amorphous aluminum hafnium lanthanum oxide (Al0.65Hf0.19La0.16O1.595) by r2SCAN+rVV10 (remark: a learned potential made the glass) -> volumetric mass density 5.251 g/cc, elastic modulus 133 GPa, avg. CN of cations 5.37, average bond length 2.036 Å, energy of formation -3.43 eV per atom
amorphous silicon yttrium aluminum oxynitride (Y/(Si+Y+Al) = 0.18, Al/(Si+Y+Al) = 0.05, N/(N+O) = 0.37) by a learned potential -> volumetric mass density 3.192 g/cc, atomic density 78.75 atoms/nm³, cation coordination number (average) 4.458
a-Hf0.52Ba0.32Al0.16O1.6 by r2SCAN+rVV10 (remark: a learned potential made the glass) -> volumetric mass density 6.909 g/cc, elastic modulus 89.6 GPa, avg. CN of cations 6.08, average bond length 2.325 Å, energy of formation -3.52 eV per atom
a-Sn0.44Ge0.26Zn0.25In0.05O1.72 by r2SCAN+rVV10 (remark: a learned potential made the glass) -> volumetric mass density 5.916 g/cc, elastic modulus 105 GPa, avg. CN of cations 5.15, average bond length 1.999 Å, energy of formation -1.71 eV per atom
a-Zn0.38Sn0.36Al0.26O1.49 by r2SCAN+rVV10 (remark: a learned potential made the glass) -> volumetric mass density 5.453 g/cc, elastic modulus 119 GPa, avg. CN of cations 4.89, average bond length 1.975 Å, energy of formation -2.07 eV per atom
amorphous Ni62Zr17Ti14Nb7 by DFT (r2SCAN) (remark: a learned potential made the glass) -> volumetric mass density 7.845 g/cc, average coordination number 12.1, average bond length 2.683 Å, energy of formation -0.291 eV per atom
a-Te0.61Sb0.39 by r2SCAN+rVV10 (remark: a learned potential made the glass) -> volumetric mass density 5.852 g/cc, elastic modulus 21.2 GPa, average coordination number 2.64, average bond length 2.892 Å, energy of formation 0.00706 eV per atom
a-Se0.69Ge0.17As0.14 by r2SCAN+rVV10 (remark: a learned potential made the glass) -> volumetric mass density 4.219 g/cc, elastic modulus 15.1 GPa, average coordination number 2.48, average bond length 2.395 Å, energy of formation -0.113 eV per atom